DFT results

α-cristobalite SiO$_{2}$(101) surface with 4.9 single silanol groups per nm², band of the symmetric C-H stretch of CH3 bonded to Si (3 modes per cell) at the reacting site before the step O-SiMe3* + WF6 → O-WF5* + SiMe3F (earlier: SiMe3(NMe2) binds at O-H and loses NMe2 as HNMe2), 1.6 nm² cell by PBEsol (remark: not checked against measurements) => per-cell infrared absorption intensity for light polarized normal to the surface 1.6 km/mol